DFT results

formula  case  theory  remark  result
bilayer of GaSe-type Ga2SeTe (Se-Ga-Ga-Te from the bottom) on ZrSe2 with its upper layer shifted 5/6 of the cell's long diagonal from AbC CbbC stacking  site letters ordered from the bottom, upper-case letters for anions, strained to a shared in-plane lattice, AbC AccA configuration at 1/3  r²SCAN+rVV10  not checked against measurements  energy relative to AbC AccA stacking 51.21 meV per unit cell; perpendicular distance between facing atomic planes of neighbouring layers 3.557 Å; potential step ΔV (upper minus lower vacuum) 430.1 mV
antiparallel bilayer of GaSe-type InS on SnSe2 in AbC BaaB stacking  stacking sequence read from the bottom up, capital letters denote anions, lattice-matched by strain  r²SCAN+rVV10  not checked against measurements  energy relative to AbC AccA stacking 4.81 meV per unit cell; perpendicular distance between facing atomic planes of neighbouring layers 3.102 Å; potential step ΔV (upper minus lower vacuum) -22.0 mV; interlayer shear mode of rigid layers 14.1 cm-1; rigid-layer LBM frequency 25.5 cm-1; electron transfer from the bottom layer to the top layer 0.54 ×10¹² cm⁻²
bilayer of GaSe-type Ga2SSe (Se-Ga-Ga-S from the bottom) on HfS2 in AbC CbbC stacking  stacking sequence read from the bottom up, capital letters denote anions, lattice-matched by strain  rev-vdW-DF2  not checked against measurements; sensitive to the choice of valence shells  energy relative to AbC AccA stacking 65.59 meV per unit cell; perpendicular distance between facing atomic planes of neighbouring layers 3.639 Å
a bilayer of GaSe-type GaInS2 (S-In-Ga-S from the bottom) on SnS2 midway between AbC AccA and AbC BaaB stacking  sites lettered from the bottom, anions in capitals, strained to a common lattice  rev-vdW-DF2  not checked against measurements  energy relative to AbC AccA stacking 19.12 meV per unit cell; perpendicular distance between facing atomic planes of neighbouring layers 3.112 Å; potential step ΔV (upper minus lower vacuum) 380.5 mV
bilayer of GaSe-type Ga2SSe (Se-Ga-Ga-S from the bottom) on PtSe2 midway between AbC AccA and AbC BaaB stacking  stacking sequence read from the bottom up, capital letters denote anions, lattice-matched by strain  optB86b-vdW  not checked against measurements; sensitive to the choice of valence shells  energy relative to AbC AccA stacking 16.18 meV per unit cell; perpendicular distance between facing atomic planes of neighbouring layers 3.216 Å
bilayer of GaSe-type GaInS2 (S-In-Ga-S from the bottom) on PtSe2 in AbC CbbC stacking  stacking sequence read from the bottom up, capital letters denote anions, lattice-matched by strain  HSE06-D3(BJ) on r²SCAN+rVV10 geometries  not checked against measurements; sensitive to the layer spacing, which this method didn't relax  energy relative to AbC AccA stacking 137.34 meV per unit cell